Q: What does DFT (r2SCAN) give for a neutral gallium self-interstitial (Ga_i) in GaInB2P4 [Amm2, no. 38] (32-atom simulation cell)?
A: The largest displacement of a host atom is 1.374 Å.

Q: What does DFT (r2SCAN) give for a neutral oxygen interstitial defect (O_i) in C [Fd-3m, no. 227] (54-atom simulation cell)?
A: The largest displacement of a host atom is 0.386 Å.

Task: estimate the DFT (r2SCAN) result for a neutral nitrogen interstitial defect (N_i) in Al4CuIr3 [P4/mmm, no. 123] (32-atom simulation cell).
Answer: largest displacement of a host atom 0.294 Å

Task: estimate the DFT (r2SCAN) result for a neutral helium interstitial defect (He_i) in RbGeVCl6 [P312, no. 149] (27-atom simulation cell).
Answer: largest displacement of a host atom 0.035 Å

Q: What does DFT (PBEsol) give for a neutral nitrogen interstitial defect (N_i) in Pt9MnSc2 [P4/mmm, no. 123] (24-atom simulation cell)?
A: The largest displacement of a host atom is 0.131 Å.

Q: What does DFT (r2SCAN) give for a neutral tin self-interstitial (Sn_i) in Sn2Ge4SeTe5 [Pm, no. 6] (48-atom simulation cell)?
A: The largest displacement of a host atom is 2.443 Å.

Q: What does DFT (r2SCAN) give for a neutral hydrogen interstitial defect (H_i) in ordered InAs0.25Sb0.75 [Pmm2, no. 25] (32-atom simulation cell)?
A: The largest displacement of a host atom is 0.481 Å.

Task: estimate the DFT (r2SCAN) result for a neutral nitrogen self-interstitial (N_i) in Ga4NPAs2 [P-4m2, no. 115] (32-atom simulation cell).
Answer: largest displacement of a host atom 0.648 Å